[r2SCAN ΔSCF on r2SCAN+rVV10 geometries] Si(100)-(2×1), with one OH and one H on each dimer, and every OH on the same side of the row, B atom (bonded to 3 Cl, and to O of the surface) of intact adsorbed BCl3, coverage 0.85 per nm² (remark: not checked against measurements; at best metastable, as a reacted form is lower): core-level B 1s binding-energy shift (relative to B bonded to 3 Cl in gaseous BCl3) = -2.35 eV, initial-state part of the B 1s shift (relative to B bonded to 3 Cl in gaseous BCl3) = -0.73 eV, final-state (screening) part of the B 1s shift (relative to B bonded to 3 Cl in gaseous BCl3) = -1.62 eV